1. LaCl3 surface with (10-10) orientation, reaction La(tfac)3* → La vacancy + La(tfac)3(g) (tfac = trifluoroacetylacetonate) at a top La atom (originally bonded to 8 Cl), 1.96 nm^2 surface supercell: r2SCAN+rVV10 (remark: not checked against measurements) desorption energy of the etching product 4.15 eV
2. (01-12) face of α-AlF3 after addition of one AlF3 formula unit, reaction Al(tfac)3* → Al(tfac)3(g) (tfac = trifluoroacetylacetonate) at the added Al atom (originally bonded to 5 F), 1.92 nm^2 surface supercell: ωB97M-V//r2SCAN+rVV10 (remark: not checked against measurements; a state may be metastable) desorption energy of the etching product 3.81 eV
3. HfF4(-111), reaction Hf(NMe2)2* + 2 F* → Hf vacancy + HfF2(NMe2)2(g) at a top Hf atom (originally bonded to 6 F), 1.78 nm² cell: rev-vdW-DF2//r2SCAN+rVV10 (remark: not checked against measurements; a state may be metastable) desorption energy of the etching product 2.87 eV
4. fluorinated monoclinic ZrO2(-111), with 18.0 F per nm², reaction Zr(NH2)2* + 2 F* → Zr vacancy + ZrF2(NH2)2(g) at a top Zr atom (originally bonded to 6 F; already out on the surface, 6.4 Å from its lattice site), in a rebuilt form of the surface, 1.33 nm² cell: ωB97M-V//r2SCAN+rVV10 (remark: not checked against measurements; a state may be metastable; includes a rearrangement of the surface; the surface has many rebuilt forms, and lower ones may exist; the surface is metastable, as it has a lower form) desorption energy of the etching product 3.32 eV